Calculated properties

Within r2SCAN+rVV10, a freestanding (011)-oriented ZrO$_{2}$ thin film 8 cation layers thick, cut from the ferroelectric orthorhombic Pca2_1 phase (polar direction c, O exchanged for NH at a coverage of 1 per 38 Å² per face, face signs follow the as-cut polarization) (remark: not checked against measurements; the film left that phase as it relaxed, and what it became depends on the search; sensitive to the arrangement of H; the k-mesh can miss a band edge) is found to have an ionisation energy (polarization's positive face) of 5.46 eV, an ionisation energy (polarization's negative face) of 5.45 eV, an electron affinity (polarization's positive face) of 1.73 eV, an electron affinity (polarization's negative face) of 1.72 eV and a computed band gap (counting any surface states) of 3.73 eV.
Within r2SCAN+rVV10, a freestanding (111)-oriented Hf$_{0.5}$Zr$_{0.5}$O$_{2}$ thin film 3 cation layers thick, cut from the ferroelectric orthorhombic Pca2_1 phase (polarization along c, alternating Hf and Zr planes, 4 O per 45 Å² cell on each surface replaced by 2 F each) (remark: the same calculation in HSE06 missed its lab check; it may have no barrier to the lower form; only metastable; the k-mesh can miss a band edge) is found to have an ionisation energy (from the bulk band edge, polarization's positive face) of 9.17 eV and an ionisation energy (from the bulk band edge, polarization's negative face) of 9.00 eV.
a free-standing (111) film of 2 cation layers cut from monoclinic (P21/c) HfO2 (in-plane lattice relaxed, with areas as cut, bare) was studied in one-shot HSE06 on r2SCAN+rVV10 orbitals and geometries (remark: not checked against measurements; the film left that phase as it relaxed, and what it became depends on the search; the k-mesh can miss a band edge), where its ionisation energy (mean of both faces) equals 8.56 eV, its electron affinity (mean of both faces) equals 2.09 eV and its computed band gap (counting any surface states) equals 6.47 eV.
an isolated slab with 6 metal-atom layers built from bulk P42/nmc HfO$_{2}$ in the (101) orientation (hkl for a 3.6 × 3.6 × 5.2 Å cell, adsorbate-free, 2 Hf → Lu substitution + 1 O vacancy per 45 Å² cell, Lu in cation layer 2 (surface = 1)) was studied in r2SCAN+rVV10 (remark: not checked against measurements; the doped film is only metastable; the k-mesh can miss a band edge; 4f levels left out), where its ionisation energy (face near the dopants) equals 6.14 eV, its ionisation energy (far face) equals 7.16 eV, its electron affinity (face near the dopants) equals 1.82 eV, its electron affinity (far face) equals 2.84 eV and its computed band gap (counting any surface states) equals 4.32 eV.
a freestanding (001)-oriented rutile TiO$_{2}$ (P42/mnm) film 3 cation layers thick (clean surface, symmetry-constrained) was studied in HSE06 on r2SCAN+rVV10 geometries (remark: this method missed its lab check; keeps its phase only while its symmetry is held; the k-mesh can miss a band edge), where its ionisation energy (from the bulk band edge, mean of both faces) equals 6.53 eV.
a freestanding (110)-oriented film of rocksalt MgO (Fm-3m, 10 cation layers thick) (2×2 supercell, 2 HCl adsorbed on each surface per 50 Å² cell) was studied in r2SCAN+rVV10 (remark: the same calculation in HSE06 missed its lab check; sensitive to the arrangement of H; the k-mesh can miss a band edge), where its ionisation energy (from the bulk band edge, mean of both faces) equals 7.98 eV.
Within one-shot HSE06 on r2SCAN+rVV10 orbitals and geometries, a free-standing (110) film of 3 cation layers cut from zinc blende (F-43m) ZnO (indices defined for lattice constants 4.5, 4.5, 4.5 Å, nothing adsorbed) (remark: not checked against measurements; the k-mesh can miss a band edge) is found to have an ionisation energy (mean of both faces) of 7.02 eV, an electron affinity (mean of both faces) of 3.90 eV and a computed band gap (counting any surface states) of 3.12 eV.